According to HSE06, AuCu3-type YTl3 in Pm-3m has a calculated energy gap of 0.0 eV. Experiment gives YTl3 (Pm-3m) a band gap of 0 eV (L1_2, a metal, no gap).
At the PBEsol level, BaSrCuP2 in Cmc21 (+2% biaxial strain in the (001) plane, other dimensions held) shows a DOS within ~0.2 eV of EF of 0.620 states/eV per atom, a strain energy per atom of 6.725 meV per atom and an average of the two in-plane principal stresses (tension taken as positive) of 2.076 GPa.
According to SevenNet-l3i5 (machine-learned potential), Zr3TaAl2C2 in P-3m1 has a ΔHf of -0.6 eV per atom.
At the vdW-DF-cx level, the Ag-Li compound Ag8Li in No. 164 shows a DOS within ~0.2 eV of EF of 0.277 states/eV per atom.
According to SevenNet-l3i5 (machine-learned potential), the Mo-Mn-Al compound MoMn2Al5 in No. 139 has an elastic tensor component C44 of 59.13 GPa, a ν (Hill average) of 0.359, an aggregate compressional wave velocity VP of 6.296 km s⁻¹, a vt (polycrystal) of 2.956 km s⁻¹ and a Debye temperature derived from elastic moduli of 411.6 K.
According to GAM, K2Ga2As3 (potassium gallium arsenide) in No. 14 (+2.25% uniaxial strain along [100], other dimensions held) has a hole eff. mass (directional harmonic avg.) of 0.388 m0.
At the PET-OMat-S (machine-learned potential) level, TaFe2Al in P4/mmm shows a compression modulus of 207 GPa.
According to r²SCAN, SrAg6Sn2 in P4/mmm has a V/N of 22 Å3/atom.
According to HSE06, the Rh-Ni-Ru-Al compound Rh3Ni3Ru2Al8 in No. 123 has a DOS within ~0.4 eV of EF of 0.238 states/eV per atom.
According to PBEsol, the Ti-Ta-Al compound TiTaAl6 in No. 12 has a V/N of 16 Å3/atom.
At the PBEsol level, In2S in C2/m shows a DOS within ~0.2 eV of EF of 0.220 states/eV per atom.
According to r²SCAN, C6H18Cr2N12 in No. 148 (at 1 GPa) (remark: doubtful) has a hole eff. mass (directional harmonic avg.) of 5.509 m0.